Computed values

* LaZn2In2 in I4/mmm: r2SCAN meta-GGA occupation n_5d per La atom 2.4, EF-referenced center of mass of the occupied La 5d partial DOS -1.96 eV, occupation n_4f per La atom 0.1, EF-referenced center of mass of the occupied La 4f partial DOS -1.42 eV, occupation n_3d per Zn atom 9.9, EF-referenced center of mass of the occupied Zn 3d partial DOS -7.54 eV